{"formula": "surface reaction HCOOH_ads → HCO_ads + OH_ads on Mo(110) with a Cl precoverage of 8.9 × 10¹⁴ atoms/cm²", "case": "1.12 nm² cell", "xc": "RPBE//rev-vdW-DF2", "remark": "the layer rearranges into a higher form than its reference, and a lower one may exist; it binds differently on the clean surface", "coverage-induced shift of the transition-state energy from its clean-surface value, both relative to the gas phase [eV]": 2.75}
{"formula": "Ni(acac)2* → Ni(CH3C(O)CHC(CH2)O)(acac)* + H* on Ni(111)", "case": "acac: acetylacetonate", "xc": "rev-vdW-DF2", "C-H bond length in the transition state (breaking bond) [Å]": 1.45, "abs(ν_imag) at the TS, rigid slab [cm-1]": 866, "net Bader charge of the adsorbate at the transition state [e]": -1.03, "zero-point energy contribution to the forward activation barrier [eV]": -0.16}